DFT results

Crystal, Space group, Functional, Remark, ΔHf [eV atom⁻¹], expt.
PtNiCu2, Pmm2, DFT (PBE), -, -0.1, -
GaAlBAs3, C222_1, WC, doubtful: it includes the strain energy of another functional's geometry, -0.2, -
Hg4TeSSe2, Pm, MACE-MPA-0 (machine-learned potential), -, -0.2, -
SnZnO2, P4/nmm, MACE-MPA-0 (machine-learned potential), doubtful: it includes the strain energy of another functional's geometry, -1.3, -
IrPd3Si4, Pm, DFT (PBE), -, -0.6, -
SiSI2, C2/m, r2SCAN meta-GGA, doubtful: it includes the strain energy of another functional's geometry, -0.1, -
Li2AgSn, F-43m, RPBE, -, -0.3, -
LaY2N3, P-3m1, MS2, doubtful: it includes the strain energy of another functional's geometry, -1.7, -
GaY3N4, P-43m, r2SCAN meta-GGA, -, -1.3, -
GaAl7P8, Pm, LAK, doubtful: it includes the strain energy of another functional's geometry, -0.7, -
FeSb2, I4/mcm, PET-OMat-S (machine-learned potential), not the ground state, 0.2, FeSb2 (Pnnm): formation enthalpy -15.1 kJ/mol (298 K)
Er7DyFeTl3, P6_3mc, DFT (PBE), -, -0.3, -
LiSbHf2O6, I-42m, DFT (PBEsol), -, -2.6, -
NiSc2SnO6, P-6m2, DFT (PBEsol), -, -2.3, -
BaCdF4, R-3m, DFT (PBE), -, -3.0, -
RuPdPtNi, Pmmm, SevenNet-0 (machine-learned potential), -, 0.1, -